DFT results

## 2×2 adatom structure of clean Si(111), reaction P(SiH3)3(g) → P(SiH3)2* + SiH3* (dissociative adsorption; P(SiH3)2 goes to the Si adatom and SiH3 to the Si rest atom) at an adatom and the nearest rest atom (bare Si and bare Si), slab model with a 1.54 nm² lateral cell
r2SCAN+rVV10 results
remark: not checked against measurements; the surface has already gained unpaired spins
adsorption energy before reaction (negative if bound): -1.04 eV

## a-InGaZnO (In:Ga:Zn = 2:2:1), O atom (of a hydroxyl; neighbours Ga at 1.87 Å (which has 4 O), Ga at 2.05 Å (5 O); H at 0.997 Å; 1.0 Å from the defect) at interstitial H (charge +1; as a hydroxyl; nearest metals Ga at 2.2 Å, Ga at 2.5 Å, Ga at 2.7 Å, In at 2.8 Å and Ga at 3.3 Å)
r2SCAN with half a core hole results
remark: such values missed their lab check; a learned potential made the glass
shift of the onset of the O K-edge absorption (relative to the same atom without the defect): 1.70 eV
shift of the centroid of the O K-edge absorption (relative to the same atom without the defect): 1.35 eV

## amorphous indium zinc oxide with an atomic In:Zn ratio of 1:5, Zn atom (with a share of the trapped electrons; neighbours O at 1.92, 1.95 and 2.29 Å; nearest metal Zn at 2.43 Å; 2.55 Å from the defect) at interstitial H (charge -1; as a hydroxyl; nearest metals Zn at 2.4 Å, Zn at 2.4 Å, Zn at 2.5 Å, Zn at 2.6 Å and Zn at 2.6 Å)
DFT-r2SCAN results
remark: not checked against measurements; a learned potential made the glass; it may ionize in a larger cell; metals trap two of the electrons, and in HSE06 such forms are almost never as stable as charge +1; includes a lasting rearrangement of the glass; without the cell's charged background, about 0.2 eV higher per unit of positive charge; with the core hole its sign may differ
initial-state Zn 1s binding-energy shift (relative to its element's mean in the defect-free film): 0.74 eV
initial-state Zn 1s binding-energy shift (relative to the same atom without the defect): 0.86 eV

## MFM capacitor at V = 0 (film: Pca21 Hf0.5Zr0.5O2 (001), both electrodes: Pt (110)), 8-cation-layer film, cation-ordered, fcc Pt electrodes strained to the film's lattice, monodomain, sharp interfaces, polarization referenced to the cubic fluorite phase
r2SCAN+rVV10 results
remark: not checked against measurements; the electrode is strained by up to 5.7%; an electrode reconstructed
out-of-plane electric field in the film (negative if it opposes the polarization): 4.7 MV/cm

## hydroxylated monoclinic HfO2(001), with 7.6 bridging OH per nm², band of the antisymmetric Hf-O stretch of O bonded to two Hf and Mo (mixed with the skeletal bend at Mo bonded to Cl and five O; skeletal bend at Hf bonded to seven O; one mode per cell) at the reacting site before the step O-H* + O-MoO2Cl* → (O)2MoO2* + HCl (earlier: MoO2Cl2 binds at O-H and loses Cl as HCl), 1.1 nm² cell
DFT-PBEsol results
remark: such values missed their lab check in r2SCAN+rVV10; less sure, as it couples to atoms that were held
harmonic wavenumber: 642 cm-1

## amorphous InGaZnO4 of low density (5.53 g/cm³), O atom (neighbours Ga at 1.89 Å (which has 5 O), Zn at 2.02 Å (4 O), In at 2.04 Å (5 O)), defect-free, quenched sample 7, 1 eV broadening, energy scale calibrated to ZnO's measured peak
LAK with a full core hole on r2SCAN geometries results
remark: such values missed their lab check; a learned potential made the glass
onset of the O K-edge absorption (where the cross-section reaches 0.25 Mb): 531.67 eV
centroid of the O K-edge absorption (over 528 to 548 eV): 538.45 eV
peak energy of the O K-edge absorption (1st of 3 peaks): 533.5 eV
peak energy of the O K-edge absorption (2nd of 3 peaks): 536.9 eV
peak energy of the O K-edge absorption (3rd of 3 peaks): 539.5 eV

## bare β-Si3N4 (0001) surface, O atom (in C5MoO5; bonded to C; one of 3 alike) of reacted Mo(CO)6 (split into C5MoO5 (on N and Si) and CO (on N and Si)), at a coverage of 0.67/nm²
r2SCAN on r2SCAN+rVV10 geometries results
remark: the surface is metastable, as it has a lower form; other products may be lower
Bader charge of O (ground state): -1.12 e
Bader charge of O (with the core hole, counting its charge): -0.68 e
adsorbate's gain of Bader electrons with the core hole (which overstates the charge transfer): 0.40
range of the initial-state O 1s shifts over the like atoms (highest less lowest): 0.45 eV

## hydroxylated monoclinic ZrO2 (001) surface with 7.5 bridging OH/nm², after uptake of 7.5 HF/nm², periodic surface cell, 1.07 nm² in area
RPBE//r2SCAN+rVV10 results
remark: a rebuilt layer, which a real surface needn't reach
shift of the vacuum level from the unmodified surface (against the potential deep in the slab): -0.14 eV

## ZrB2 (#191), Cd on the Zr site (CdZr), chemical potentials bounded by the elemental phases or spontaneous vacancy formation, competing compounds not considered
optB86b-vdW on r2SCAN geometries results
remark: not checked against measurements; may not be converged with the cell's size
solution energy (Zr-rich, Cd from bulk Cd): 5.58 eV
solution energy (B-rich, Cd from bulk Cd): 2.42 eV

## TiSi2 (#70), Co diffusion via vacancies, starting from Co_Si + V_Si, lowest-energy pair with Co moved to the Ti site, axes a < b < c, rich limits from the elemental phases or spontaneous vacancy formation, competing compounds ignored
RPBE on r2SCAN geometries results
remark: the same calculation in r2SCAN missed its lab check; an upper bound; diffusion in real samples may be far faster
activation energy of diffusion with equilibrium vacancies (Ti-rich): 1.87 eV
activation energy of diffusion with equilibrium vacancies (Si-rich): 2.64 eV

## bilayer of GaSe-type Ga2SSe (Se-Ga-Ga-S from the bottom) on GaSe sliding from AbbA BaaB to AbbA CbbC stacking, registry given bottom first, anions in caps, strained to a shared lattice constant a
DFT (LDA) results
remark: not checked against measurements; the LDA lacks long-range dispersion
interlayer binding energy (in AbbA BaaB stacking): 8.89 meV/Å²

## Hf0.5Zr0.5O2 on SiO2 (both amorphous), O vacancy (charge +2; 5.6 Å into the amorphous Hf0.5Zr0.5O2 from the interface; nearest its centre are Zr at 2.0 Å, O at 2.1 Å and O at 2.1 Å) in a stack
PBEsol on HSE06 geometries results
remark: atoms' shifts narrowly missed their lab check; one small model of the interface; includes a wider rearrangement of the stack
initial-state O 1s binding-energy shift caused by the defect (one atom 3.6 Å from the defect's centre): 0.24 eV
initial-state O 1s binding-energy shift caused by the defect (mean over 2 atoms 3.8 Å from the defect's centre): 0.35 eV
initial-state Hf 4f binding-energy shift caused by the defect (one atom 3.8 Å from the defect's centre): 0.26 eV
initial-state O 1s binding-energy shift caused by the defect (one atom 3.9 Å from the defect's centre): 0.28 eV

## C-doped GaAlAs2 (P-4m2, 1.56% of As sites substituted, 3.4×10²⁰ cm⁻³), ordered alloy phase, periodic dopants in the neutral charge state, undoped r2SCAN lattice vectors, spin-orbit effects omitted
TASK on r2SCAN geometries results
remark: not checked against measurements
energy of the conduction valley at Γ relative to the band edge (undoped host): 0.161 eV
change on doping in the energy of the conduction valley at Γ relative to the band edge: -0.037 eV
energy of the conduction valley at 0.94 of the way from Γ to M relative to the band edge (undoped host): 0.354 eV
change on doping in the energy of the conduction valley at 0.94 of the way from Γ to M relative to the band edge: 0.012 eV

## silicon-doped wurtzite AlN (6.25% of the cation sites) with 2.08% compensating cation vacancies, (0001) epitaxial film, biaxial strain of -2%, alloy modelled by one Al44Si3N48 SQS, spatially uniform P reversal passing through hexagonal BN-like layers
r2SCAN+rVV10 results
remark: this method missed its lab check; real films switch at far lower fields
intrinsic coercive field from the path's steepest slope (forward): 44.1 MV/cm
intrinsic coercive field from the path's steepest slope (backward): 44.2 MV/cm

## one S atom on free-standing monolayer 1H-WS2 with one S vacancy in the upper face
RPBE-D3(0) on r2SCAN+rVV10 geometries results
remark: r2SCAN+rVV10 missed the one such barrier measured; bonds of the sheet break open; the guest pulls one of the sheet's atoms from its place; the atom probably desorbs more easily than it passes; changing places with one of the sheet's atoms may be far easier; partly strain, at r2SCAN+rVV10's lattice constant
barrier to pass through the sheet from where it lands (from above): 7.10 eV
barrier to pass through the sheet from where it lands (from below): 3.29 eV

## Ru (P63/mmc), interstitial H paired with F sitting off-centre in the Ru vacancy, 96-site supercell
DFT-r2SCAN results
F-H distance (in the most stable configuration found): 2.23 Å

## Al-terminated Al3Ti(110) with one Ti atom 1.3 Å below the surface replaced by Pd
rev-vdW-DF2 results
remark: this method missed its lab check on pure metals
substitution energy (Pd taken from solid Pd, Ti returned to solid Ti): 0.11 eV
segregation energy (from the like site 4.0 Å deep, negative if this site is favored): 0.20 eV

## SnO2 glass, reaction Sn-O + H2O → Sn-OH + H-O of one molecule with one Sn-O bond, for one representative 2.04 Å Sn–O bond, attacked Sn coordinated by 7 O, leaving O by 3 Sn, at 109° and 133° to the breaking bond
rev-vdW-DF2 on r2SCAN+rVV10 geometries results
remark: not checked against measurements; a learned potential made the glass; other bonds change too; the search is unsure in glasses with a metal
energy of the molecule beside the bond before it reacts (relative to the free gas and the empty glass): 0.76 eV

## gas-phase abstraction Co(Me-amd)2 + H → Co(CH3NC(CH3)NCH2)(Me-amd) + H2, Me-amd: N,N'-dimethylacetamidinate
ωB97M-V//ωB97X-D3(BJ) results
remark: spin-contaminated
Eckart tunneling factor at the highest transition state (100 °C): 1
Eckart tunneling factor at the highest transition state (200 °C): 1
Eckart tunneling factor at the highest transition state (300 °C): 1
Eckart tunneling factor at the highest transition state (400 °C): 1

## TiN (Fm-3m), cleavage through a sheet of Ir on Ti sites in the (100) plane, 2.79 Ir per nm² or 1 per 4 primitive cells of the plane, neutral cell, cut between atomic planes 2.12 Å apart, with Ti and N outermost on both sides
DFT-r2SCAN results
rigid separation energy (at a rigid opening of 0.25 Å): 0.452 J/m²
rigid separation energy (at a rigid opening of 0.34 Å): 0.713 J/m²
rigid separation energy (at a rigid opening of 0.45 Å): 1.031 J/m²
rigid separation energy (at a rigid opening of 0.65 Å): 1.523 J/m²
rigid separation energy (at a rigid opening of 0.9 Å): 1.982 J/m²
rigid separation energy (at a rigid opening of 1.4 Å): 2.484 J/m²

## interstitial nitrogen beneath the stepped Rh(211) surface, 4 N adatoms per cell (5.6 nm⁻²), the most weakly bound one moved to its preferred subsurface site no deeper than 2.15 Å while the rest remain adsorbed
RPBE on rescaled rev-vdW-DF2 geometries results
remark: the same calculation in rev-vdW-DF2 missed its lab check on pure metals; reference state: metastable, as a structure with two adatoms bonded lies lower
energy relative to N on the surface: 0.73 eV

## amorphous gallium zinc oxide with an atomic Ga:Zn ratio of 2:1, O atom (bonded to 2 Ga and 2 Zn at 1.87 to 2.37 Å), quenched structure 8, no defects
DFT-r2SCAN results
remark: such values missed their lab check; a learned potential made the glass
quadrupole coupling C_Q of ¹⁷O: 4.03 MHz
field-gradient asymmetry η: 0.86

## a-InGaZnO (In:Ga:Zn = 1:3:6), O atom (neighbours Ga at 1.86 Å (which has 5 O), Zn at 1.87 Å (4 O), Zn at 1.91 Å (4 O); 2.98 Å from the defect) at an O vacancy (charge +2; the missing O was bonded to 1 Ga and 3 Zn; nearest metals Zn at 1.7 Å, Ga at 2.3 Å, Ga at 2.6 Å, Zn at 2.8 Å and Zn at 2.8 Å)
DFT-r2SCAN results
remark: such values missed their lab check; a learned potential made the glass; includes a lasting rearrangement of the glass
quadrupole coupling C_Q of ¹⁷O: 5.33 MHz
field-gradient asymmetry η: 0.48

## amorphous Ga-Zn oxide (Ga:Zn = 5:1), 12 O atoms (those within 4 Å of the defect) at an O vacancy (charge 0; the missing O was bonded to 3 Ga; nearest metals Ga at 1.5 Å, Ga at 1.5 Å, Ga at 2.4 Å, Ga at 2.9 Å and Ga at 3.3 Å)
DFT-r2SCAN results
remark: not checked against measurements; a learned potential made the glass
mean initial-state O 1s binding-energy shift (relative to the same atoms without the defect): -0.04 eV